compound & symmetry & system & functional & surface energy [J/m²] \\
\hline
Ta₃P & I4̄, No. 82 & (101) surface & DFT (r2SCAN) & 2.5 \\
Zr₃Re₃OsBe₂ & P4₃22, No. 95 & (101) surface & DFT (r2SCAN) & 2.7 \\
TmNi₂RuBe₂ & Cmmm, No. 65 & (010) surface, spin-paired calculation & DFT (r2SCAN) & 2.3 \\
Hf8Ga4N & P4/mmm & (100) surface & DFT (r2SCAN) & 1.7 \\
Ti₃P & Pnma, No. 62 & (201) surface & DFT (PBEsol) & 2.3 \\
Lu2Hf4Ga3N3 & Cmcm & (100) surface & DFT (r2SCAN) & 1.9 \\
Zr₄Ta₅Os₂Al & Amm2, No. 38 & (010) surface & DFT (r2SCAN) & 2.5 \\
Lu₂Ti₄Ga₃N₃ & Cmcm, No. 63 & (010) surface & DFT (PBEsol) & 1.8 \\
Y₂InGe₂ & P4/mbm, No. 127 & (211) surface & DFT (r2SCAN) & 0.9 \\
Tc4N & P2/m & (11-1) surface & DFT (r2SCAN) & 2.2 \\
ErIr₂Pt & P4/mmm, No. 123 & (212) surface & DFT (PBEsol) & 2.1 \\
ThNi4Al & Cmmm & (201) surface, no spin & DFT (r2SCAN) & 1.9 \\